At the r²SCAN level, an O atom (bonded to 1 In and 2 Ga; 3.42 Å from the defect) at an O vacancy (charge +2; the missing O was bonded to 1 In, 1 Ga and 2 Zn; nearest metals Zn at 2.4 Å, In at 2.4 Å, Zn at 2.6 Å, Ga at 2.8 Å and Ga at 3.6 Å) in amorphous In-Ga-Zn oxide (In:Ga:Zn = 1:1:2) (remark: not checked against measurements; a learned potential made the glass; includes a lasting rearrangement of the glass; without the cell's charged background, about 0.2 eV higher per unit of positive charge; with the core hole its sign may differ) shows an initial-state O 1s core-level binding energy shift relative to the O average in the defect-free film of 0.14 eV and an initial-state oxygen 1s core-electron binding energy minus that of the same atom without the defect of 0.55 eV.
According to CCSD(T)//ωB97X-D3(BJ), the gas-phase dissociative electron attachment e⁻ + GaH(OiPr) → Ga(OiPr) + H⁻ (remark: not checked against measurements) has a 0 K thermochemical limit for the reaction of 0.28 eV.
At the rev-vdW-DF2//r2SCAN+rVV10 level, the reaction SiH2* → SiH* + H* (decomposition of an adsorbed fragment; the group's H moves to a surface Si atom that is bonded to its site) bridging neighbouring atoms of two dimers in one row (Si and Si) on otherwise clean Si(001)-2×1, with one C atom in the nearest like top site that isn't bonded to the site (2.36 nm² cell) (remark: not checked against measurements) shows an energy of reaction to the product, lowest-energy site found of -0.65 eV.
At the rev-vdW-DF2 level, MoO2Br adsorbed on Si-terminated tetragonal MoSi2(112) precovered with 12.1 O per nm² (1.24 nm² cell) (remark: the surface itself rearranges; the layer has a lower arrangement that the search missed; may include a further rebuilding of the surface) shows a q_ads (Bader) of -0.76 e, a work function shift upon adsorption of 0.04 eV and a highest harmonic vibrational frequency of the adsorbate of 1000 cm^-1.
According to ωB97M-V//ωB97X-D3(BJ), gaseous SiF2BrI (name: bromodifluoroiodosilane) has an I 5p character of the vertically ionized orbital of 85 %, a Br 4p character of the vertically ionized orbital of 13 % and a √⟨r²⟩ of the orbital emptied upon vertical ionization of 1.9 Å.
According to r2SCAN+rVV10//rev-vdW-DF2, Ru(PhEt)(chd) adsorbed on Ru(10-15) (PhEt: ethylbenzene, chd: 1,3-cyclohexadiene) (remark: the same calculation in rev-vdW-DF2 missed its lab check on binding energies; a bond is so stretched that an adsorbate may be little more than its pieces; some starts fell apart, so it may be short-lived) has a harmonic Gibbs free energy of adsorption at 10 Pa and 200 °C of -4.84 eV, a harmonic Gibbs free energy of adsorption at 10 Pa and 300 °C of -4.54 eV and a harmonic Gibbs free energy of adsorption at 10 Pa and 400 °C of -4.23 eV.
According to transition-state theory on HSE06-D3(BJ)//r2SCAN+rVV10, the reaction O-[C3H9Si]* + Ru(EtCp)(dmpd) → O-Ru(EtCp)* + [C3H9Si]dmpd (Ru(EtCp)(dmpd) = (2,4-dimethylpentadienyl)(ethylcyclopentadienyl)ruthenium) at a full inhibitor layer of (dimethylamino)trimethylsilane (bound by SiMe3(NMe2) + H* → SiC3H9* + C2H7N; 2.8 per nm²), less one molecule per cell, on a-SiO2 (4.1 OH/nm²) (1.45 nm² cell, gas at 10 Pa) (remark: not checked against measurements; a higher saddle may lie on the way; from a constrained structure, not a true saddle; one patch of a glass that a learned potential made; the separated products may be too high; the slab has a lower form; with estimated vibrations) has a log10(net TOF / s⁻¹) at 150 °C, without competing reactions of -32.4, a log10(net TOF / s⁻¹) at 250 °C, without competing reactions of -25.7 and a log10(net TOF / s⁻¹) at 350 °C, without competing reactions of -21.2.
At the PBE0-D3(BJ)/SMD//B3LYP-D4 level, Ge-Sn bond breaking by HF2⁻(aq) in GeSn modeled as a GeH3-SnH3 cluster (3 further explicit waters, etchant at 1 mol/L, direct path with no adduct) (remark: this method missed its lab check) shows a reactant-complex free energy at 25 °C, referenced to the free reactants of 28.7 kJ mol⁻¹, a Gibbs energy of the first intermediate relative to the separated reactants (with the bond broken and a new group on the center, 25 °C) of 107.6 kJ/mol, a Gibbs free energy of the second intermediate (bond cleaved, new group on the central atom) relative to the separated reactants at 25 °C of 117.8 kJ mol⁻¹, a TS3 free energy referenced to the free reactants (H transfer, 25 °C) of 131.3 kJ mol⁻¹ and a G(product complex) − G(separated reactants) at 25 °C of 60.8 kJ mol⁻¹.